Simulation summary

| Compound | Case | Functional | Remark | Result |
|---|---|---|---|---|
| near-interface H interstitial in Al<sub>2</sub>O<sub>3</sub>/Ge(001) | 0.5 Å into the amorphous Al2O3 from interface 2, the lower (001) face of Ge against Al2O3, bonded to 1 O at charge +1, bonded to 1 O at charge -1 | TASK | one site in one model; the H stays a proton, with its electrons on the stack's own atoms; not converged with the cell's size; the same calculation in HSE06 missed its lab check | +1/-1 CTL with respect to the VBM of Ge 0.65 eV |
| V_Ge near the pseudomorphic Ge/Si(001) interface | 0.7 Å into the Ge from interface 1, at a site bonded to 2 Ge + 2 Si | HISS | one site in one model; the same calculation in HSE06 missed its lab check | 0/-1 CTL with respect to the VBM of Ge 0.16 eV; -1/-2 CTL with respect to the VBM of Ge 0.44 eV |
| near-interface H interstitial in HfO<sub>2</sub>/Ge(001) | 0.2 Å into the amorphous HfO2 from interface 1, the upper (001) face of Ge against HfO2, bonded to 1 O at charge +1, bonded to 1 O at charge -1 | TASK | one site in one model; one charge is only metastable; includes a wider rearrangement of the stack; the H stays a proton, with its electrons on the stack's own atoms; its depth differs with its charge; the same calculation in HSE06 missed its lab check | +1/0 CTL with respect to the VBM of Ge 0.89 eV |
| a regular Ge-Ge bond with added H near the interface of GeO2 on Ge(001) | 1.1 Å into the Ge from interface 1 | r²SCAN | one site in one model; one charge is only metastable; the passivant doesn't stay bonded at the defect; the defect moves or rebonds away from this site; includes a wider rearrangement of the stack; the same calculation in HSE06 missed its lab check | 0/-1 CTL with respect to the VBM of Ge -0.13 eV |
| single Ge vacancy in the near-interface region of SiO<sub>2</sub> on (001)-oriented Ge | 0.8 Å into the Ge from interface 1, at a site bonded to 2 Ge + 2 O | HSE06 | one site in one model; one charge is only metastable; includes a wider rearrangement of the stack; not converged with the cell's size; this method missed its lab check | +1/0 CTL with respect to the VBM of Ge -0.28 eV; thermodynamic transition level (+1/0), energy below the conduction band minimum of Ge 0.95 eV; thermodynamic transition level ε(+1/0) relative to the valence band maximum of amorphous SiO<sub>2</sub> 3.10 eV; E<sub>C</sub> − E<sub>t</sub> (+1/0, a-SiO<sub>2</sub>) 4.37 eV |